DFT results

Compound	Case	Method	Voronoi atomic spin population ρ [electrons]
baddeleyite-type HfO2	C(O)–Zr(Hf) center, charge +1, spin 1/2, on the O site with 3 Hf at a mean 2.08 Å, about C1 symmetry, nucleus: C with 1 O at 1.45 Å, 1 Zr at 2.14 Å and 1 Hf at 2.21 Å, part of the defect and with the most spin	r²SCAN on HSE06 geometries	0.709